compound; space group; system; theory; remark; result
rhombohedral Al₄Zr₂C₅; R3̄m; sodium atom occupying a zirconium lattice site, 1-in-6 replacement; optPBE-vdW; doubtful: it includes the strain energy of another functional's geometry; substitution energy 5.90 eV
LaCo₂Zn₅; -; (010) slab, thickness: approx. 7 Å, indexing: ordered cell, substitution: Cd for outermost Zn; WC; -; electronic DOS in a window of about ±0.2 eV centered on the Fermi energy 0.626 states/eV per atom
triclinic Cu₄MnSi₂S₇; P1; neutral sulfur vacancy (site 2 of 4), 28 atoms per supercell; PBEsol+DMFT; -; "maximum dynamically screened moment of a d shell in the paramagnetic state 4.808 Bohr magnetons; instantaneous d-shell moment (maximum over sites) 4.829 Bohr magnetons"
rhombohedral Na₂Li₂PbSb₂(0001) surface; R3̄m; 8.4 Å thin film; HSE06 hybrid DFT; -; specific surface energy 0.21 J/m²